## ZrMn$_6$GaSn$_5$ in P-6m2, neutral Sn interstitial, 39-atom host supercell
DFT (r2SCAN) results
density of states within about 0.4 eV of the Fermi level: 0.639 states/eV per atom
spin polarisation near the Fermi level: -37.88 %
largest spin moment on one atom: 3.809 μB

## Ag10In3SnSb2 in Pm, neutral In-on-Ag antisite (site 3 of 10), 32-atom cell
SOGGA results
density of states within about 0.4 eV of the Fermi level: 0.333 states/eV per atom

## Sr3Ca2Sb3 in P63/mcm, neutral Sb vacancy, 32-atom cell
DFT (r2SCAN) results
density of states within about 0.4 eV of the Fermi level: 0.367 states/eV per atom

## Mg$_2$YCu$_2$Ge$_2$ in R-3m, Sb replacing Ge, substitution level 1/8
hybrid DFT (HSE06) results
density of states within about 0.4 eV of the Fermi level: 0.189 states/eV per atom